r2SCAN+U+rVV10 shifted to the HSE06 gap predicts that MnH2Cl6 (space group #15) has a n$_{∞}$ of 2.05, a high-frequency dielectric constant of 4.20, a refractive index at a wavelength of 589 nm of 2.46, a zero-frequency electronic birefringence Δn(0) of 0.202, a birefringence at a wavelength of 589 nm of 0.435 and an E$_{onset}$ (direct absorption, α = 1/μm) of 1.92 eV.
r2SCAN+U shifted to the HSE06 gap gives monoclinic BaCaTiF$_{7}$ (space group P2$_{1}$/c) a n$_{∞}$ of 1.52, a high-frequency dielectric constant of 2.32, a refractive index at a wavelength of 589 nm of 1.53, a zero-frequency electronic birefringence Δn(0) of 0.025, a birefringence at a wavelength of 589 nm of 0.026 and a reciprocal dispersive power of 79.